{"formula": "amorphous In-Ga-Zn oxide (In:Ga:Zn = 3:1:1)", "case": "O atom (bonded to 1 In, 2 Ga and 1 Zn at 1.92 to 2.20 Å), defect-free, quenched sample 7", "xc": "HSE06 on r²SCAN geometries", "remark": "such values missed their lab check; a learned potential made the glass", "quadrupole coupling C_Q of ¹⁷O [MHz]": 3.63}
{"formula": "bare rhodium (111) substrate", "case": "band of the wag of CH2 bonded to C and Rh (mixed with the rock of CH3 bonded to C; one mode per cell) at the reacting site after the step ZnEt2 → ZnEt* + Et*, 1.0 nm² per periodic cell", "xc": "DFT (PBEsol)", "remark": "not checked against measurements; the product may have lower forms", "infrared intensity (per cell, field normal to the surface) [km/mol]": 0.4}
{"formula": "amorphous Ga-Zn oxide (Ga:Zn = 1:1)", "case": "Ga atom (bonded to 5 O; to 4 O without the defect; 2.78 Å from the defect) at interstitial H (charge +1; as a hydroxyl; nearest metals Zn at 2.2 Å, Zn at 2.5 Å, Ga at 2.7 Å, Zn at 2.7 Å and Ga at 2.8 Å)", "xc": "DFT (r2SCAN)", "remark": "such values missed their lab check; a learned potential made the glass; includes a lasting rearrangement of the glass", "quadrupole coupling C_Q of ⁷¹Ga [MHz]": 11.0, "field-gradient asymmetry η": 0.44}
{"formula": "α-quartz SiO2(10-10) with 7.6 vicinal silanols per nm²", "case": "etch step (*O)SiF3 + HF(g) → *OH + SiF4(g) (HF breaking the last Si-O back bond, with a neighbouring group of the surface as the proton's relay; once the site has reacted with 2 HF), 1.31 nm² cell", "xc": "HSE06-D3(BJ)//r²SCAN+rVV10", "remark": "not checked against measurements", "adsorption energy before reaction (negative if bound) [eV]": -0.56, "reaction energy (from the separated reactants to the separated products, at the best site found) [eV]": -0.24}
{"formula": "monoclinic zirconium oxide", "sg": "P2_1/c", "case": "F(O)–Hf(Zr) pair, charge +1, on the O site with 3 Zr at 2.05 to 2.16 Å, atom: Hf with 6 O at 2.04 to 2.22 Å and 1 F at 2.15 Å, part of the defect", "xc": "PBEsol ΔSCF on r²SCAN geometries", "remark": "such values missed their lab check, which had only other elements; the frozen core may make Hf's shifts 10 to 20% too large", "core-level Hf 4f binding-energy shift (relative to Hf on Zr's site at charge 0) [eV]": 0.37}
{"formula": "corundum (aluminium oxide)", "case": "Co(Al), net spin moment: 1 μB for charge +1, 0 μB for charge 0", "xc": "DD-r²SCAN", "remark": "a lower electronic state was found; such values missed their lab check", "vertical emission energy if radiative (electron capture at charge +1) [eV]": 7.41, "vertical photoionization energy (electron release from charge 0) [eV]": 9.29, "vertical emission energy if radiative (hole capture at charge 0) [eV]": 0.86, "vertical photoionization energy (hole release from charge +1) [eV]": 2.73}
{"formula": "amorphous In-Ga-Zn oxide (In:Ga:Zn = 10:1:1)", "case": "O atom (bonded to 3 In and 1 Zn; 3.53 Å from the defect) at interstitial H (charge -1; as a hydroxyl; nearest metals In at 2.3 Å, Zn at 2.4 Å, In at 2.5 Å, In at 2.7 Å and In at 2.9 Å)", "xc": "HSE06 on r²SCAN geometries", "remark": "such values missed their lab check; a learned potential made the glass; it may ionize in a larger cell; metals trap two of the electrons, and in HSE06 such forms are almost never as stable as charge +1; includes a lasting rearrangement of the glass", "quadrupole coupling C_Q of ¹⁷O [MHz]": -3.15}
{"formula": "reaction SiBr* + H* → HBr* + Si* on Si-terminated HfSi(210) (axes b < c < a)", "xc": "optB88-vdW//rev-vdW-DF2", "remark": "not checked against measurements", "reaction energy (each species adsorbed separately) [eV]": 1.11}
{"formula": "germanium", "case": "Nb(Ge), q = +1, Nb relaxed off-site to a vacancy–interstitial-like geometry, no electron–phonon scattering, defect density 1e20 cm⁻³", "xc": "PBEsol (partly with r²SCAN force constants) + T-matrix and Boltzmann transport", "remark": "the same calculation in r2SCAN missed its lab check on dopants that give free carriers; rough, as its electronic state depends on the k-points; the host's gap nearly or wholly closes in this functional; rough, as an atom is too loosely held to be harmonic; the force constants are rough; sensitive to a small gap between the defect's levels", "lattice thermal conductivity at 200 K [W/(m K)]": 23.7, "lattice thermal conductivity at 400 K [W/(m K)]": 14.8, "lattice thermal conductivity at 600 K [W/(m K)]": 11.0}
{"formula": "a shorted capacitor of polar (Pca21) Hf0.5Zr0.5O2 (001) between N-ended TiN(111) electrodes", "case": "8 cation planes thick, ordered alloy, rock-salt TiN strained to fit the film, abrupt single-domain model, polarization counted from cubic fluorite, with 1/2 H added for each outermost cation at its top interface, polarized away from the top interface", "xc": "PBEsol on r²SCAN+rVV10 geometries", "remark": "not checked against measurements; an electrode reconstructed; an electrode reconstructed in the reference capacitor; includes any change in the interface's reconstruction", "energy change from the stoichiometric interface (relative to H2 at 0 K, uncorrected) [eV per H added]": -1.32}
{"formula": "gaseous butanethiol (BuSH)", "case": "S atom (bonded to H and C), isolated gas-phase molecule", "xc": "all-electron r²SCAN ΔSCF on r²SCAN+rVV10 geometries", "core-level S 2p3/2 binding-energy shift (relative to S bonded to 2 H in gaseous H2S) [eV]": -1.15}
{"formula": "TiSi2 (Strukturbericht C54), (131) twin boundary, Mo on Si site", "case": "substituting on the most compressed Si site, one solute atom per 0.73 nm², with a the shortest axis and c the longest", "xc": "DFT (r2SCAN)", "remark": "not checked against measurements", "segregation energy from a substitutional site in bulk TiSi2 (negative if bound) [eV]": -0.53}